1. intermetallic Hf3MoRu2 (110) (space group P4/mmm), 6.8 Å film: DFT-PBEsol surface energy σ 2.58 J m⁻²
2. intermetallic BaPd3Ga2 (space group P6/mmm), Cd_{Ga} center, 1 in 12: vdW-DF2 average DOS within approximately ±0.4 eV of the Fermi level 0.333 states/eV per atom
3. Ag1 Cu1 S4 Sn1 Zn1 (space group I-4): MACE-MPA-0 (machine-learned potential) Debye characteristic temperature from elastic data 249.1 K
4. As4 Ir4 Se3 Te1 (space group R3): HLE16 hole effective mass (harmonic mean over directions) 0.466 m_e, median of the optical transition energies 2.932 eV
5. Ti11PdIr4 (space group Cc), far pair: DFT-r2SCAN (remark: doubtful: the cell, or its vacuum, may be too small for this result) binding energy Eb of the defect pair (negative for attraction) 0.206 eV
6. F1 Li1 Na2 Te1 (space group P4/mmm): DFT-HSE06 average volume per atom 18.8 Å3/atom
7. Ba2MgPd4In3 (space group C222): DFT-r2SCAN lattice parameter a 6.744 Å, b-axis length 6.777 Å, c 10.74 Å
8. Co2 Ge3 O8 (100) (space group C2/m), 14.3 Å film: HSE12s computed energy gap 4.33 eV